Calculated properties

Calculations on S at a Σ = 13 (31-40)[0001] symmetric tilt GB in hexagonal close-packed Ru (1 solute atom per 0.83 nm²) with r2SCAN (remark: not checked against measurements; the host has moments that may be an artifact) yield an E(solute at its most stable site on either fracture surface) − E(solute on a substitutional site in bulk Ru) of -5.28 eV.